We ran r2SCAN ΔSCF on r2SCAN+rVV10 geometries on an N atom (bonded to 2 C and Ta; N-C 1.44 to 1.46 Å, N-Ta 2.05 Å) of intact adsorbed Ta(NMe2)5 on clean (100)-oriented TiN surface (at a coverage of 0.86/nm²) (remark: its lab check passed, but had no case like this) and found that its initial-state contribution to the N 1s core-level shift relative to the substrate peak is 0.55 eV.
When an N atom (in C10H31N5Ta, which has no bond to the surface; bonded to 2 C and Ta; N-C 1.45 Å, N-Ta 1.99 Å; one of 3 alike) of reacted Ta(NMe2)5 (turned into C10H31N5Ta (with H from the slab, with no bond to the surface)) on Ru(0001) with one fcc-bound H atom per top-layer Ru atom (at a coverage of 0.99/nm²) is calculated with r2SCAN ΔSCF on r2SCAN+rVV10 geometries (remark: not checked against measurements; other products may be lower), the initial-state part of the N 1s shift (relative to N bonded to 2 C and Ta in gaseous Ta(NMe2)5, the mean over its unlike such atoms, after adding the adsorbate-free surface's work function) is 3.29 eV.